DFT results

We ran PET-OMat-S (machine-learned potential) on Al₂Ga₂InN₅ [No. 8] (uniaxial strain ∥ [001]: +2.4%) and found that its elastic strain energy is 3.445 meV/atom and its σ (uniaxial, tension positive) is 3.948 GPa.
We ran DFT-LDA on GeSi3C3Sn [P3m1] (+2% biaxial strain in the (0001) plane) and found that its calculated VBM–CBM gap is 0.00 eV.
We ran r²SCAN on W2MoVS8 [Pmm2] (remark: doubtful: it includes the strain energy of another functional's geometry) and found that its formation enthalpy is -0.93 eV/atom.
When Cd5PbS6 [Cm] is calculated with PBE+D3, the effective mass of electrons is 0.31 m₀.
We ran SevenNet-l3i5 (machine-learned potential) on ordered Ge₀.₂Si₀.₈ [No. 160] (uniaxial strain ∥ [112̄0]: +3%) and found that its cell volume per atom is 21.3 Å³/atom.
We ran GGA-PBE on RuTiSr₂O₆ [No. 87] and found that its cell volume per atom is 12.3 Å³/atom.
When Zn2Al3InSe8 [C2] is calculated with PET-MAD-S 1.6 (machine-learned potential), the lowest optical phonon frequency at Γ (imaginary shown as negative) is 48.86 cm-1.
When GeScSbTe₄ [No. 119] (uniaxial strain ∥ [001]: +1.5%) is calculated with PW91, the cell volume per atom is 31.4 Å³/atom.
When a nanosheet of ThTe₃ is calculated with r²SCAN, the unit-cell parameter a is 4.445 Å, the cell length b is 6.289 Å, the average nearest-neighbor distance is 2.980 Å and the vertical distance between the top and bottom atoms is 7.039 Å.
Experiment gives TaN (phase not stated) a bulk modulus of 288 GPa. We ran DFT-LDA on TaN [No. 186] and found that its compression modulus is 276 GPa.
When a sheet of SnSeTe is calculated with DFT-LDA (remark: doubtful), the WF is 5.18 eV.
We ran GGA-PBEsol on rock-salt RbI (under 1.5 GPa) and found that its hole effective mass m_h* harmonically averaged over directions is 0.895 m₀.
When PbSnCa₄O₈ [No. 10] is calculated with GGA-PBE, the calculated VBM–CBM gap is 1.93 eV.
We ran GGA-PBE on Ni₉Mn₄La₃B₂ [No. 191] and found that its unit-cell parameter a is 5.198 Å and its lattice parameter c is 10.97 Å.
We ran GGA-PBE on TiSiC2 [P3m1] (+2.4% biaxial strain in the (0001) plane) (remark: without LO-TO splitting) and found that its highest-frequency Γ mode without LO–TO splitting is 800 cm-1.
We ran RPBE on SnAuAg₂ [No. 156] (+1.5% equibiaxial strain in (0001), other strain components zero) and found that its avg. Fermi velocity v_F is 10.18 10⁵ m/s.